amorphous In-Zn oxide (In:Zn = 1:1), O atom (bonded to 2 In and 1 Zn; 3.20 Å from the defect) at an O vacancy with one H 2.3 Å away (charge -1; as H on metal; the missing O was bonded to 1 In and 3 Zn; the metals nearest to the vacant site are In at 1.5 Å, Zn at 1.7 Å, Zn at 1.9 Å, Zn at 2.4 Å and Zn at 3.4 Å); r2SCAN (remark: such values missed their lab check; a learned potential made the glass; it may ionize in a larger cell; metals trap two of the electrons, and in HSE06 such forms are almost never as stable as charge +1); quadrupole coupling C_Q of ¹⁷O 3.67 MHz; field-gradient asymmetry η 0.42
the gas-phase protolysis Nb((CH3)3CN)(N(CH3)2)3 + CH3CH(CH3)OH → Nb(CH3CH(CH3)O)((CH3)3CN)(N(CH3)2)2 + HN(CH3)2; transition-state theory with Eckart tunneling on ωB97M-V//ωB97X-D3(BJ) (remark: this method missed its lab check on rates; overstated, as the saddle lies below the reactants); log10 of the rate constant in cm³ molecule⁻¹ s⁻¹ (100 °C, high-pressure limit) -12.7; log10 of the rate constant in cm³ molecule⁻¹ s⁻¹ (200 °C, high-pressure limit) -13.5; log10 of the rate constant in cm³ molecule⁻¹ s⁻¹ (300 °C, high-pressure limit) -13.9; log10 of the rate constant in cm³ molecule⁻¹ s⁻¹ (400 °C, high-pressure limit) -14.2
bare iridium (111) substrate, band of the antisymmetric deformation of CH3 bonded to Pt (6 modes per cell) at the reacting site after the step Pt(MeCp)Me3 → C9H15Pt* + H* (Pt(MeCp)Me3 dissociates at a C-H bond of the ring's methyl), 1.0 nm² cell; r²SCAN+rVV10 (remark: such values missed their lab check in r2SCAN+rVV10; the product may have lower forms); harmonic wavenumber (intensity-weighted mean) 1443 cm-1; harmonic wavenumber with D in place of H 1049 cm-1
RuAl (space group Pm3̄m, no. 221), interstitial Br atom (Brᵢ), most stable site, Br next to 2 Al and 4 Ru, host Al displaced off the lattice sites; r2SCAN; vibrational energy ħω of Br in the fixed host (lowest of three modes) 34 meV; vibrational energy ħω of Br in the fixed host (middle of three modes) 34 meV; vibrational energy ħω of Br in the fixed host (highest of three modes) 34 meV
stibnite Sb₂S₃, interstitial O atom (Oᵢ); r²SCAN+rVV10 with HSE06 band edges (remark: a lower state may be missing; unreliable, as a larger cell changes the relaxation energy greatly); relaxation energy (electron capture at charge +4) 0.24 eV; mean phonon energy (electron capture at charge +4) 33 meV
AlHI* dissociating to AlI* + H* on Al/Cu-terminated θ-CuAl₂(101); r²SCAN+rVV10//rev-vdW-DF2 (remark: this method puts whole depositions too far uphill); reaction energy (each species adsorbed separately) -0.35 eV
amorphous indium gallium oxide with an atomic In:Ga ratio of 1:5, O atom (bonded to 3 Ga at 1.81 to 1.98 Å), defect-free, quenched sample 6; r2SCAN (remark: such values missed their lab check; a learned potential made the glass); quadrupole coupling C_Q of ¹⁷O 4.74 MHz; field-gradient asymmetry η 0.57
otherwise uncovered (110) surface of GaSb, reaction Ga(CH3)2* → GaCH3* + CH3* (decomposition of an adsorbed fragment; the group's CH3 moves to a surface Ga atom that is three or more bonds from its site, and its Ga atom bonds to a surface Sb atom that is two bonds from its site) at two bonded surface atoms (Ga-CH3 and Sb-Ga(CH3)2), 1.58 nm² cell; r²SCAN+rVV10 (remark: this method missed its lab check on barriers; a lower path may exist); activation barrier (from the start of the path) 0.97 eV; reverse barrier 0.31 eV